* Rh5Pt2 (I4/mmm), neutral Rh vacancy (site 2 of 3), 35-atom cell, Rh-rich: r2SCAN formation energy 1.27 eV
* Ge1 O4 Zr1 (I4_1/a): rSCAN (remark: doubtful: it includes the strain energy of another functional's geometry) formation energy -2.82 eV per atom
* Ta3NbRu5Co (Cm): r2SCAN density 13.27 g/cm³, mean distance to the nearest neighbour 2.604 Å, lattice constant a 14.21 Å, lattice constant b 4.204 Å, lattice constant c 5.356 Å, β of the conventional cell 110.2 °
* LaFe2Si (R3m), (11-20) surface, 7.8 Å film: mBEEF (remark: doubtful) work function 3.71 eV
* Ni2 Rh1 Zn3 (P4/mmm): PBEsol formation energy -0.31 eV per atom
* Ge4 S1 Se4 Te3 (P1): PET-MAD-S 1.6+D3(BJ) (machine-learned potential) shear modulus (Hill average) 10.68 GPa, Young's modulus (Hill average) 26.17 GPa, highest zone-centre vibration of the computed cell 361.6 cm⁻¹, Poisson's ratio (Hill average) 0.225
* VCl3 (P-31m), neutral Cu interstitial, 24-atom cell, V-rich: rVV10 formation energy 0.45 eV
* TaW2Mo (P4/mmm), Hf substituting for Ta, 1 in 8: PBEsol density of states within about 0.4 eV of the Fermi level 0.443 states/eV per atom
* As2 In3 P1 (P-3m1), (10-10) facet, 3.4-Å-thick slab: r2SCAN work function 4.47 eV
* Al2 As1 Ga3 N1 P3 (C222_1): PBEsol volume 18.3 Å³ per atom
* Al3 As3 Ga1 Sb1 (P3m1), (11-20) facet, 8.2-Å-thick slab: r2SCAN calculated smallest direct gap 1.755 eV
* Cr1 Li1 Se2 (R-3m), (11-20) facet, 14.6-Å-thick slab: HISS electron affinity 4.69 eV
* orthorhombic Bi2Se3: revTPSS (remark: doubtful: it includes the strain energy of another functional's geometry) formation energy -0.41 eV per atom; vs experiment: Bi2Se3 (tetradymite type, R-3m): formation enthalpy = -140 kJ/mol (273 K)
* Yb2Pd2In (P4/mbm), Cd substituting for In, 1 in 6: r2SCAN+SOC (remark: doubtful: the average over energy may be far from the value at the Fermi level itself, and can even change the other way) density of states within about 0.4 eV of the Fermi level 4.044 states/eV per atom
* B1 Pd6 Y2 (P4/mmm), neutral B vacancy, 36-atom host supercell, chemical potentials taken from the elemental phases: r2SCAN formation energy -0.92 eV
* As5 B2 Ga3 (Imm2), neutral Ga vacancy (site 1 of 2), 70-atom host supercell: r2SCAN mean outward shift of the defect site's first shell of neighbours -0.245 Å, largest shift of a host atom 0.395 Å